First-principles data

| crystal | symmetry | system | theory | remark | top zone-centre optical mode [cm-1] |
|---|---|---|---|---|---|
| ordered ZnS0.5Se0.5 | P-4m2, tetragonal | - | DFT (PBEsol) | without LO-TO splitting | 286 |
| Y2GaP3 | P-6m2 | - | PET-OMat-S (machine-learned potential) | without LO-TO splitting | 287 |
| NbN | Fm-3m | - | DFT (PBEsol) | without LO-TO splitting | 405 |
| PbSnO3 | P4mm, tetragonal | - | DFT (PBEsol) | without LO-TO splitting | 645 |
| TiGeO4 | Pnc2, orthorhombic | - | DFT (PBE) | without LO-TO splitting | 768 |
| B2 AuMg | - | - | DFT (PBEsol) | without LO-TO splitting | 206 |
| PtO2 | - | atomically thin sheet, -1.6% biaxial strain in its plane | DFT (PBEsol) | without LO-TO splitting | 595 |
| GaSc5N6 | P-6m2, hexagonal | - | PET-OMat-S+D3(BJ) (machine-learned potential) | without LO-TO splitting | 674 |